{"compound": "hexagonal NbMnFe4", "space_group": "P-6m2, #187", "method": "DFT-PBE", "volume [Å³/atom]": 13}
{"compound": "monoclinic ordered Hg0.5Zn0.5S", "space_group": "Cm, #8", "method": "DFT (LDA)", "volume [Å³/atom]": 22}
{"compound": "tetragonal Ba3TaTi2O9", "space_group": "P4/mmm, #123", "system": "uniaxial strain ∥ [110]: +1.5%", "method": "DFT-PBE", "volume [Å³/atom]": 14}
{"compound": "Pb4Se3S", "space_group": "Pm-3m", "method": "MACE-MPA-0 (machine-learned potential)", "volume [Å³/atom]": 30}
{"compound": "monoclinic indium(II) selenide", "space_group": "C2/m, #12", "system": "uniaxial strain ∥ [010]: +1.5%", "method": "PBE+D3(BJ)", "volume [Å³/atom]": 26}
{"compound": "NaBiSe2", "space_group": "R-3m", "method": "MACE-MPA-0 (machine-learned potential)", "volume [Å³/atom]": 28}
{"compound": "monoclinic NbW2Mo", "space_group": "P2/m, #10", "system": "(001) plane strained biaxially by +2%", "method": "DFT-r2SCAN", "volume [Å³/atom]": 17}
{"compound": "orthorhombic ordered W0.5Mo0.5", "space_group": "Cmmm, #65", "method": "DFT-PBEsol", "volume [Å³/atom]": 16}